First-principles data

We ran r2SCAN on the Cr3N (11-20) surface (No. 182) (9.2 Å slab) and found that its mean nearest-neighbour (NN) spacing is 1.886 Å, its film thickness t from the outermost nuclear positions is 8.120 Å and its shortest interatomic distance d_min is 1.829 Å.
When the Pd11V (010) surface (No. 65) (5.8 Å slab) is calculated with r2SCAN, the mean nearest-neighbour (NN) spacing is 2.672 Å, the film thickness t from the outermost nuclear positions is 3.817 Å and the shortest interatomic distance d_min is 2.646 Å.
We ran r2SCAN on the Pd6Ca2Ge3 (10-10) surface (No. 189) (18.9 Å slab) and found that its mean nearest-neighbour (NN) spacing is 2.544 Å, its film thickness t from the outermost nuclear positions is 17.72 Å and its shortest interatomic distance d_min is 2.422 Å.
We ran r2SCAN on the VMo2O6 (001) surface (No. 136) (16.6 Å slab) (remark: doubtful) and found that its mean nearest-neighbour (NN) spacing is 1.923 Å.
When the Pd8Mg (100) surface (No. 139) (8.3 Å slab) is calculated with r2SCAN, the mean nearest-neighbour (NN) spacing is 2.698 Å, the film thickness t from the outermost nuclear positions is 6.822 Å and the shortest interatomic distance d_min is 2.681 Å.
When a sheet of BaRh2F12 (P-1) (1 layer) is calculated with r2SCAN+D3(BJ), the mean nearest-neighbour (NN) spacing is 1.921 Å, the geometric thickness (center to center of the outermost atoms) is 7.598 Å, the cell parameter a is 4.874 Å and the b-axis lattice constant is 4.939 Å.
When the NiPt2Ti3Si3 (100) surface (No. 44) (8.1 Å slab) is calculated with r2SCAN, the mean nearest-neighbour (NN) spacing is 2.386 Å, the film thickness t from the outermost nuclear positions is 6.165 Å and the shortest interatomic distance d_min is 2.283 Å.
We ran r2SCAN on the (10-10) surface of Sc2Pd4ZnIn (R-3m) (5.2 Å film) and found that its mean nearest-neighbour (NN) spacing is 2.621 Å, its film thickness t from the outermost nuclear positions is 3.965 Å and its shortest interatomic distance d_min is 2.520 Å.
We ran HSE06 on the (010) surface of KNaTl2O2 (Cm) (7.1 Å film) and found that its mean nearest-neighbour (NN) spacing is 2.310 Å, its film thickness t from the outermost nuclear positions is 5.966 Å and its shortest interatomic distance d_min is 2.207 Å.
When the Rh2Zr (100) surface (No. 62) (5.5 Å slab) is calculated with PBEsol, the mean nearest-neighbour (NN) spacing is 2.623 Å, the film thickness t from the outermost nuclear positions is 4.094 Å and the shortest interatomic distance d_min is 2.528 Å.
We ran PBEsol on the Co3Rh (0001) surface (No. 194) (4.1 Å slab) and found that its mean nearest-neighbour (NN) spacing is 2.402 Å, its film thickness t from the outermost nuclear positions is 2.077 Å and its shortest interatomic distance d_min is 2.377 Å.
When the In3ScS6 (010) surface (No. 11) (5.7 Å slab) is calculated with HSE06, the mean nearest-neighbour (NN) spacing is 2.479 Å, the film thickness t from the outermost nuclear positions is 6.642 Å and the shortest interatomic distance d_min is 2.358 Å.
We ran HSE06 on the SnTa2O6 (110) surface (No. 12) (7.1 Å slab) and found that its mean nearest-neighbour (NN) spacing is 1.890 Å, its film thickness t from the outermost nuclear positions is 5.638 Å and its shortest interatomic distance d_min is 1.818 Å.
When the Zn4Ni5Ir (110) surface (No. 123) (7.4 Å slab) is calculated with r2SCAN, the mean nearest-neighbour (NN) spacing is 2.459 Å, the film thickness t from the outermost nuclear positions is 5.821 Å and the shortest interatomic distance d_min is 2.409 Å.
We ran PBEsol on a (110) film of TiVCoAl (about 8 Å thick, with Mg for the outermost Al) and found that its mean nearest-neighbour (NN) spacing is 2.401 Å, its geometric thickness (center to center of the outermost atoms) is 8.786 Å and its nearest-neighbour distance from a substitution site to the rest of the slab is 2.724 Å.
When a (100) film of TiCo2Al2 (about 11 Å thick, with Cu for the outermost Al) is calculated with PBEsol, the mean nearest-neighbour (NN) spacing is 2.400 Å, the geometric thickness (center to center of the outermost atoms) is 9.980 Å and the nearest-neighbour distance from a substitution site to the rest of the slab is 2.456 Å.